Simulation summary

rhombohedral V$_{8}$Al$_{6}$BiLiO$_{32}$ (R3)
functional: DFT-HSE06
calculated band gap: 2.98 eV

rhombohedral Zr$_{2}$Tb$_{4}$N$_{5}$ (R-3m)
functional: DFT-r2SCAN
remark: 4f levels left out
calculated band gap: 0.00 eV

LiCu7Mo3O16(ClO4) (P1)
functional: DFT-HSE06
calculated band gap: 2.82 eV

cubic ZnMg$_{3}$O$_{4}$ (I-43m)
functional: DFT-HSE06
calculated band gap: 5.28 eV

rhombohedral Ba$_{4}$Te$_{3}$ (R-3m)
functional: DFT-r2SCAN
calculated band gap: 0.00 eV

Li4Sr4Sb3As (P63/mmc)
functional: DFT-HSE06
calculated band gap: 1.50 eV

orthorhombic iridium monoboride (IrB) (Cmcm)
functional: DFT-r2SCAN
calculated band gap: 0.00 eV

hexagonal AlFeHf (P-62m)
functional: DFT-r2SCAN
calculated band gap: 0.00 eV

orthorhombic VNiAgO$_{4}$ (Pnma)
functional: DFT-HSE06
calculated band gap: 3.46 eV

orthorhombic WNaO$_{3}$ (Pnma)
functional: DFT-r2SCAN
calculated band gap: 0.00 eV

monoclinic AsSe$_{2}$ (C2/m)
functional: DD-r2SCANH with spin-orbit coupling
calculated band gap: 1.16 eV

Sr4Cd2As2Se3 (P-3m1)
functional: G0W0 with spin-orbit coupling
calculated band gap: 1.71 eV

SrCa2F6 (P-6)
functional: DFT-HSE06
calculated band gap: 9.24 eV

monoclinic HgIn$_{2}$P$_{4}$S$_{12}$ (P2)
functional: DFT-HSE06
calculated band gap: 2.20 eV

Na8Mg9Al6SiP16 (P1)
functional: HSEsol
calculated band gap: 2.37 eV

cubic Al$_{3}$InP$_{4}$ (P-43m)
functional: r2SCANh
calculated band gap: 2.52 eV